Simulation summary

beta-quartz SiO2, (10-10)-plane biaxial strain: +0.8% by HSE06@PBE -> calculated VBM–CBM gap 7.33 eV [measured: unstrained SiO2 (α-quartz, P3121): band gap 8.9 eV]